PET-OMAD-S (machine-learned potential) predicts that CSi (P-6m2, hexagonal) has a ΔE (vs. R3m phase) of 1299 meV/atom.
PET-OMat-S (machine-learned potential) predicts that CuInSe2 (P-4m2) (-1% biaxial strain in the (001) plane) has a lowest zone-center optical phonon frequency (negative if imaginary) of 48.84 cm-1.
WC predicts that GePd2 (P6_3/mmc, hexagonal) has a density of states N(E) averaged over approximately EF ± 0.2 eV of 0.517 states/eV per atom.
DFT-PBEsol gives MnZn (Pm-3m, cubic) a density of states N(E) averaged over approximately EF ± 0.2 eV of 0.511 states/eV per atom, an average electron speed at the Fermi level of 3.078 10⁵ m/s, a spin polarization near the Fermi level of -49.77 %, a c11 of 143.5 GPa, a c12 of 129.4 GPa and a c44 of 122.5 GPa.
rSCAN predicts that NiAl5 (C2/m) (+1.5% biaxial strain in the (001) plane) has a density of states N(E) averaged over approximately EF ± 0.2 eV of 0.362 states/eV per atom.
DFT-r2SCAN predicts that As2CCa3Ti (P-6m2, hexagonal) (at 2 GPa) (remark: not the ground state) has a density of states N(E) averaged over approximately EF ± 0.2 eV of 0.495 states/eV per atom, a spin polarization near the Fermi level of 10.82 % and a largest local spin magnetic moment μ_spin of 0.608 Bohr magnetons.
SCAN predicts that AsGa4N3 (P3m1, trigonal) (remark: doubtful) has a density of states N(E) averaged over approximately EF ± 0.2 eV of 0.088 states/eV per atom.
PET-OMAD-S+D3(BJ) (machine-learned potential) gives AlGa2Sb3 (C222_1, orthorhombic) an average volume per atom of 27.7 Å³/atom.